DFT results

1. Sr2AuIn7 (P4mm), Au-197 Moessbauer spectrometry: DFT-r2SCAN quadrupole splitting (QS) at the Au site -1.33 mm/s, Vzz at the Au nucleus -12.6 ×10²¹ V/m², (Vxx − Vyy)/Vzz at the Au site 0.00
2. YAuSe2 (Ama2), Au-197 Moessbauer spectrometry: DFT-r2SCAN quadrupole splitting (QS) at the Au site -3.24 mm/s, Vzz at the Au nucleus -28.7 ×10²¹ V/m², (Vxx − Vyy)/Vzz at the Au site 0.64
3. Zr2Ni3AuAl2 (P3m1), Au-197 Moessbauer spectrometry: DFT-r2SCAN quadrupole splitting (QS) at the Au site -1.32 mm/s, Vzz at the Au nucleus -12.4 ×10²¹ V/m², (Vxx − Vyy)/Vzz at the Au site 0.00
4. Pt2AuIn4 (R-3m), Au-197 Moessbauer spectrometry: DFT-r2SCAN quadrupole splitting (QS) at the Au site -3.70 mm/s, Vzz at the Au nucleus -34.9 ×10²¹ V/m², (Vxx − Vyy)/Vzz at the Au site 0.00